{"formula": "α-cristobalite SiO2(101) with 4.9 single silanols per nm²", "case": "band of the antisymmetric Si-C stretch of CH3 bonded to Si (mixed with the rock of CH3 bonded to Si; one mode per cell) at the reacting site after the step O-H* + SiMe3(NMe2) → O-SiMe3* + HNMe2, 1.6 nm² cell", "xc": "rev-vdW-DF2", "remark": "the product may have lower forms", "mean length of the stretching bonds [Å]": 1.872}
{"formula": "(0001) surface of β-Si3N4 bearing 6.0 NH2 and 6.0 NH per square nanometer", "case": "band of the symmetric N-C stretch of CH3 bonded to N (3 modes per cell) at the reacting site after the step N-H* + Hf(NMe2)4 → N-Hf(NMe2)3* + HNMe2, cell area 1.5 nm²", "xc": "rev-vdW-DF2", "remark": "the product may have lower forms", "mean length of the stretching bonds [Å]": 1.454}
{"formula": "Si(100)-(2×1) with the dangling bond of each dimer atom saturated by H", "case": "band of the C-C stretch of CH3 bonded to C (mixed with the rock of CH3 bonded to C; bend of CH bonded to two C and Ru; the lower in wavenumber of 2 such; one mode per cell) at the reacting site after the step Si-H* + Ru(EtCp)(dmpd) → Si-Ru(EtCp)* + Hdmpd (dmpd = 2,4-dimethylpentadienyl), cell area 1.2 nm²", "xc": "PBEsol", "remark": "the product may have lower forms", "mean length of the stretching bonds [Å]": 1.519}